Simulation summary

Compound	Space group	Method	Result
tetragonal Al4FeNi3	No. 123	r2SCAN	Néel temperature 224 K; magnetic transition temperature from mean-field theory (MFT) 388 K; Weiss temperature -56 K; magnon bandwidth 261 meV; spin-wave velocity v_sw (maximum) 63 km s⁻¹
orthorhombic EuHf2O6Sr	No. 65	r2SCAN+U	Néel temperature 1.1 K; magnetic transition temperature from mean-field theory (MFT) 1.6 K; Weiss temperature 0.55 K; magnon bandwidth 0.20 meV; spin-wave velocity v_sw (maximum) 0.033 km s⁻¹; minimum spin-wave velocity 0.02 km s⁻¹
YMnW2O8	P-1	r2SCAN	Néel temperature 71 K; minimum spin-wave velocity 0.86 km s⁻¹
orthorhombic CuMnO4Pd	No. 74	r2SCAN	Néel temperature 73 K; magnetic transition temperature from mean-field theory (MFT) 166 K; Weiss temperature -137 K; magnon bandwidth 26 meV; spin-wave velocity v_sw (maximum) 9.0 km s⁻¹; minimum spin-wave velocity 1.6 km s⁻¹